Computed values

Compound	Space group	Case	Functional	Remark	Result
Mg-Ti-Zn-Pt compound MgTiZnPt	F$\bar{4}$3m, No. 216	-	r²SCAN	-	electronic DOS in a window of about ±0.2 eV centered on the Fermi energy 0.464 states/eV per atom; Fermi-surface average of v$_F$ 3.066 10⁵ m/s; orientationally averaged unscreened plasma frequency 2.585 eV; (ρλ)_avg over directions 20.48 10⁻¹⁶ Ω m²
Cu-Al compound CuAl$_3$	P2$_1$/m, No. 11	in the AgAl$_3$ lattice	HSE06	doubtful: the k-mesh, or the interpolation on it, may be too coarse	electronic DOS in a window of about ±0.2 eV centered on the Fermi energy 0.322 states/eV per atom
Ba-Sr-Pd-Al compound BaSrPdAl	R3m, No. 160	-	rev-vdW-DF2	-	electronic DOS in a window of about ±0.2 eV centered on the Fermi energy 0.958 states/eV per atom; Fermi-surface average of v$_F$ 3.134 10⁵ m/s
gray arsenic	-	under uniaxial strain of -1% in the [11$\bar{2}$0] direction	rVV10	-	electronic DOS in a window of about ±0.2 eV centered on the Fermi energy 0.117 states/eV per atom; E$_{strain}$ 0.540 meV per atom; uniaxial stress (tension positive) -0.730 GPa
Sr-Cu-Pt-Sn compound SrCuPtSn$_2$	I$\bar{4}$m2, No. 119	in the SrCuPtGe$_2$ lattice	optPBE-vdW	-	electronic DOS in a window of about ±0.2 eV centered on the Fermi energy 0.442 states/eV per atom
InPdAu6	I4/mmm	-	LDA (VWN)	-	electronic DOS in a window of about ±0.2 eV centered on the Fermi energy 0.320 states/eV per atom
Zr-V-Ru compound ZrVRu$_2$	P4/mmm, No. 123	-	optB88-vdW	-	electronic DOS in a window of about ±0.2 eV centered on the Fermi energy 1.260 states/eV per atom; Fermi-surface average of v$_F$ 2.224 10⁵ m/s
Ti-Rh compound TiRh$_3$	Pm$\bar{3}$m, No. 221	under uniaxial strain of +3% in the [111] direction	r²SCAN	-	electronic DOS in a window of about ±0.2 eV centered on the Fermi energy 0.883 states/eV per atom; Fermi-surface average of v$_F$ 4.184 10⁵ m/s; E$_{strain}$ 16.25 meV per atom; uniaxial stress (tension positive) 12.06 GPa
bcc vanadium	-	under uniaxial strain of -0.75% in the [111] direction	BLYP	doubtful: the average over energy may be far from the value at the Fermi level itself, and can even change the other way	electronic DOS in a window of about ±0.2 eV centered on the Fermi energy 1.923 states/eV per atom
Pt-Pd-In compound PtPd$_2$In	P4/mmm, No. 123	-	r2SCAN+SOC	-	electronic DOS in a window of about ±0.2 eV centered on the Fermi energy 0.706 states/eV per atom; Fermi-surface average of v$_F$ 3.852 10⁵ m/s
Nb-Ti-Mo compound NbTi$_2$Mo	Fm$\bar{3}$m, No. 225	-	r2SCAN-L	-	electronic DOS in a window of about ±0.2 eV centered on the Fermi energy 1.930 states/eV per atom; Fermi-surface average of v$_F$ 3.759 10⁵ m/s
barium titanium copper nitride (Ba$_2$TiCuN)	P4/mmm, No. 123	-	HSE06	-	electronic DOS in a window of about ±0.2 eV centered on the Fermi energy 0.270 states/eV per atom